DFT results

[harmonic transition-state theory on optB88-vdW//rev-vdW-DF2] CH3C(CH2)O* → CH3C(CH)O* + H* on Ru(0001) (remark: the same calculation in rev-vdW-DF2 missed its lab check on barriers): log10 of the forward rate constant in s⁻¹ (200 °C) = 11.1, log10 of the forward rate constant in s⁻¹ (300 °C) = 11.5, log10 of the forward rate constant in s⁻¹ (400 °C) = 11.9, log10 of the backward rate constant in s⁻¹ (300 °C, per site at unit coverages) = 7.0
[harmonic transition-state theory on RPBE//rev-vdW-DF2] CHC(O)O* + O* → CC(O)O* + OH* on Mo(321): log10 of the forward rate constant in s⁻¹ (200 °C, per site at unit coverages) = 1.6, log10 of the forward rate constant in s⁻¹ (300 °C, per site at unit coverages) = 3.6, log10 of the forward rate constant in s⁻¹ (400 °C, per site at unit coverages) = 5.1, log10 of the backward rate constant in s⁻¹ (300 °C, per site at unit coverages) = 4.7